Simulation summary

| compound | symmetry | functional | calculated band gap E_g [eV] |
|---|---|---|---|
| Mg7MoInSn7Sb16 | P1, #1 | r²SCAN+rVV10 | 0.00 |
| Sr23HgSi8O40 | Pmm2, #25 | hybrid DFT (HSE06) | 4.09 |
| Hf2TiS6 | P-3m1, #164 | hybrid DFT (HSE06) | 1.30 |
| Tl2TiO5 | Pnma, #62 | hybrid DFT (HSE06) | 1.83 |
| Mg2PdO4 | Imma, #74 | DFT (r2SCAN) | 1.06 |
| Ca2Ti5O9 | P-1, #2 | r²SCAN+U | 0.91 |
| HfGa | Pnma, #62 | DFT (r2SCAN) | 0.00 |
| Lu2Co2O7 | Fd-3m, #227 | DFT (r2SCAN) | 0.59 |
| ordered MgSe0.5S0.5 | Pnma, #62 | hybrid DFT (HSE06) | 3.65 |
| CoOs2Au2Al4 | I4mm, #107 | DFT (r2SCAN) | 0.00 |
| CaY3ZnInSe8 | Pmn21, #31 | hybrid DFT (HSE06) | 2.73 |
| La2AcNi6B6C3 | Immm | DFT (r2SCAN) | 0.00 |
| Ti8Sn15TeO48 | Cmm2, #35 | G0W0 with spin-orbit coupling | 2.89 |
| Be3As2 | I-42d, #122 | hybrid DFT (HSE06) | 1.10 |
| Bi3SnTa3WO16 | P-1, #2 | DFT (r2SCAN) | 2.48 |
| TcBe3 | P63/mmc, #194 | DFT (r2SCAN) | 0.00 |